Crystal & Case & Functional & Remark & Highest temperature of the ALD window (scanned from 50 to 400 °C) [°C] \\
\hline
Co(CO)₃(NO) + O₂ + NH₃ thermal ALD of Co on an Co(0001) substrate, reactants dosed in the order listed & doses: 10 Pa for 2 s then 100 Pa for 10 s then 100 Pa for 10 s, with 5 s purges & a mean-field microkinetic model on r2SCAN+rVV10//rev-vdW-DF2 (worse than guessing on published processes) & this model missed its lab check; the model has no sink for the precursor's carbon, so any that stays limits growth; no sign that the precursor is stable; the window has gaps & 150 \\
thermal ALD of Pt on Pt(111) from Pt(CH3)2(cod), then O2, then H2 & doses: 10 Pa for 2 s then 100 Pa for 10 s then 100 Pa for 10 s, with 5 s purges, cod: 1,5-cyclooctadiene & a mean-field microkinetic model on optB88-vdW//rev-vdW-DF2 (worse than guessing on published processes) & this model missed its lab check; the precursor already loosens a ligand as it lands; the model has no sink for the precursor's carbon, so any that stays limits growth; no sign that the precursor is stable & 400 \\
Rh deposition on an Rh(100) substrate by thermal ALD with sequential exposures to Rh(CH₂CHCH₂)₃ and then H₂O & doses: 10 Pa for 2 s then 100 Pa for 10 s, with 5 s purges & a mean-field microkinetic model on optB88-vdW//rev-vdW-DF2 (worse than guessing on published processes) & this model missed its lab check; the precursor already loosens a ligand as it lands; the model has no sink for the precursor's carbon, so any that stays limits growth; no sign that the precursor is stable; saturation is unsure, as dense layers rebuild the surface & 400 \\